Simulation summary

[PET-OMat-S (machine-learned potential)] BaMgO7Te2 in Ama2, -3% [100] uniaxial strain: strain energy = 7.503 meV/atom, uniaxial stress σ (positive in tension) = -5.441 GPa
[CHGNet 0.3.0 (machine-learned potential)] MnS in R-3m, (10-10) biaxial strain, ε∥ = +3%, ε⊥ = 0: strain energy = 10.67 meV/atom, mean biaxial stress (tension positive) = 3.276 GPa
[PBE] L11 CuPt, (0001) biaxial strain, ε = +2% (remark: doubtful): strain energy = 11.46 meV/atom
[LDA] MgO in Fm-3m, +4.5% biaxial strain in the (111) plane, other dimensions held: strain energy = 44.60 meV/atom, mean biaxial stress (tension positive) = 15.78 GPa
[PET-OMAD-S (machine-learned potential)] HfMo2P6Sr in Pma2, (001) biaxial strain, ε∥ = +1.5%, ε⊥ = 0: strain energy = 6.070 meV/atom, mean biaxial stress (tension positive) = 3.639 GPa
[rigid-ion Morse (force field)] O2Zr in Pca21, -3% [010] uniaxial strain: strain energy = 13.08 meV/atom, uniaxial stress σ (positive in tension) = -11.97 GPa
[PET-OMat-S (machine-learned potential)] Ge5Sn3 in P3m1, (0001) biaxial strain, ε = +1%: strain energy = 1.952 meV/atom, mean biaxial stress (tension positive) = 1.076 GPa
[PBEsol] Mo2STe3, freestanding sheet, +4.8% equibiaxial in-plane strain: strain energy = 52.49 meV/atom, mean in-plane stress (σxx + σyy)/2 (negative in compression) = 4.886 N/m